Task: estimate the DFT-r2SCAN result for SiGe (space group #156) (uniaxial [0001] strain of +2%, laterally clamped).
Answer: energy relative to the unstrained cell 4.963 meV/atom and uniaxial stress, positive in tension 3.527 GPa

Q: What does DFT-PBE give for a two-dimensional (2D) nanosheet of In4TeSe2S?
A: The electron effective mass is 0.20 m_e.